SrCuP [#194]; HSE06 + spin-orbit coupling; intrinsic charge-carrier density (ni, 300 K): 2.1e+16 per cm³; intrinsic charge-carrier density (ni, 600 K): 1.9e+18 per cm³; intrinsic charge-carrier density (ni, 900 K): 1.1e+19 per cm³
Ba₆Te₅Se [#12]; r2SCAN + spin-orbit coupling; intrinsic charge-carrier density (ni, 900 K): 2e+15 per cm³
Ag2ZnSnS4 [I-4]; HSE06 + spin-orbit coupling; intrinsic charge-carrier density (ni, 900 K): 1.5e+15 per cm³
dibismuth tritelluride [#164]; HSE06 + spin-orbit coupling; intrinsic charge-carrier density (ni, 300 K): 1.2e+18 per cm³; intrinsic charge-carrier density (ni, 600 K): 1e+19 per cm³; intrinsic charge-carrier density (ni, 900 K): 2.8e+19 per cm³
Ta₃S₅ [#1]; r2SCAN + spin-orbit coupling (remark: The undoped crystal's own electrons and holes change the coefficient by 10 μV/K or more up to 10²⁰ per cm³ at 300 K, up to 10²⁰ at 600 K and up to 10²⁰ at 900 K, and the second set's often at heavier doping and lower temperature too. Those values hang on the overlap, and on giving electrons and holes the same relaxation time. r2SCAN can close a real gap. HSE06 gives these bands no gap); intrinsic charge-carrier density (ni, 300 K): 4.7e+19 per cm³; intrinsic charge-carrier density (ni, 600 K): 1.1e+20 per cm³; intrinsic charge-carrier density (ni, 900 K): 2.2e+20 per cm³
TmAgSn [P63mc]; r2SCAN + spin-orbit coupling (remark: The undoped crystal's own electrons and holes change the coefficient by 10 μV/K or more up to 10²⁰ per cm³ at 300 K, up to 10²¹ at 600 K and up to 10²¹ at 900 K, and the second set's often at heavier doping and lower temperature too. Those values, of which some even have their sign reversed, hang on the overlap, and on giving electrons and holes the same relaxation time. r2SCAN can close a real gap. In the DFT code and without spin-orbit coupling, HSE06 gives these bands no gap); intrinsic charge-carrier density (ni, 300 K): 4.7e+20 per cm³; intrinsic charge-carrier density (ni, 600 K): 5e+20 per cm³; intrinsic charge-carrier density (ni, 900 K): 5.5e+20 per cm³
Cd2ZnSe3 [Imm2]; r2SCAN + spin-orbit coupling; intrinsic charge-carrier density (ni, 600 K): 2.3e+14 per cm³; intrinsic charge-carrier density (ni, 900 K): 1.9e+16 per cm³
AgBiIn4S8 [R3m]; HSE06 + spin-orbit coupling; intrinsic charge-carrier density (ni, 600 K): 1e+17 per cm³; intrinsic charge-carrier density (ni, 900 K): 1.5e+18 per cm³
Bi₂Sb₂S₃ [#166]; r2SCAN + spin-orbit coupling (remark: The undoped crystal's own electrons and holes change the coefficient by 10 μV/K or more up to 10¹⁸ per cm³ at 300 K, up to 10²⁰ at 600 K and up to 10²⁰ at 900 K, and the second set's often at heavier doping and lower temperature too. Those values, of which some even have their sign reversed, hang on the gap, and on giving electrons and holes the same relaxation time. r2SCAN usually makes a gap too narrow. HSE06 gives these bands a gap of 0.20 eV); intrinsic charge-carrier density (ni, 300 K): 4.8e+17 per cm³; intrinsic charge-carrier density (ni, 600 K): 1.1e+19 per cm³; intrinsic charge-carrier density (ni, 900 K): 4.8e+19 per cm³
gallium sesquitelluride [#44]; HSE06 + spin-orbit coupling; intrinsic charge-carrier density (ni, 600 K): 1e+16 per cm³; intrinsic charge-carrier density (ni, 900 K): 4e+17 per cm³
InSe₃ [#1]; r2SCAN + spin-orbit coupling (remark: The undoped crystal's own electrons and holes change the coefficient by 10 μV/K or more up to 10¹⁹ per cm³ at 900 K, and the second set's often at heavier doping and lower temperature too. Those values, of which some even have their sign reversed, hang on the gap, and on giving electrons and holes the same relaxation time. r2SCAN usually makes a gap too narrow. HSE06 gives these bands a gap of 1.37 eV); intrinsic charge-carrier density (ni, 600 K): 1.9e+16 per cm³; intrinsic charge-carrier density (ni, 900 K): 6.5e+17 per cm³
DyAuGe [#186]; hybrid DFT (HSE06); intrinsic charge-carrier density (ni, 300 K): 1.4e+20 per cm³; intrinsic charge-carrier density (ni, 600 K): 1.8e+20 per cm³; intrinsic charge-carrier density (ni, 900 K): 2.3e+20 per cm³